First-principles data

Formula & Symmetry & Functional & Fermi-level limit for hole doping, measured upward from the top of the valence band [eV] \\
\hline
GaGeS & R-3m & the study of doping limits (r2SCAN+rVV10, against HSE06's band edges) & -0.93 \\